Calculated properties

ordered W₀.₅Mo₀.₅O₃ (R3m) | HSE06+BSE | lowest direct exciton binding energy 0.596 eV | RI at 589 nm (incl. excitons) 2.417
LaLuCu₂O₄ (P3̄m1) | HSE06+BSE (remark: doubtful) | lowest direct exciton binding energy 0.923 eV | lowest bright exciton energy 3.509 eV | RI at 589 nm (incl. excitons) 2.307
Zn₂MoO₅ (C2) | HSE06+BSE | lowest direct exciton binding energy 0.884 eV | lowest bright exciton energy 3.004 eV | RI at 589 nm (incl. excitons) 2.434
SiH4 (I-43m) | HSE06+BSE | lowest direct exciton binding energy 1.988 eV | lowest bright exciton energy 6.355 eV | RI at 589 nm (incl. excitons) 1.728
CBr₄ (I4̄2m) | HSE06+BSE | lowest direct exciton binding energy 2.100 eV | lowest bright exciton energy 3.323 eV
Cs₂HfF₄Br₂ (C2/m), +2% biaxial strain in the (001) plane | HSE06+BSE | lowest direct exciton binding energy 1.983 eV | lowest bright exciton energy 4.632 eV | RI at 589 nm (incl. excitons) 1.710
AlVO₄ (I4₁/amd), on the lattice of ScVO4 | HSE06+BSE | lowest direct exciton binding energy 1.599 eV | lowest bright exciton energy 3.093 eV | reflectance at 589 nm 14.29 % | refractive index at a wavelength of 589 nm 2.215
Mg₂PbF₆ (P3̄1m) | HSE06+BSE | lowest direct exciton binding energy 1.349 eV | lowest bright exciton energy 5.445 eV | RI at 589 nm (incl. excitons) 1.673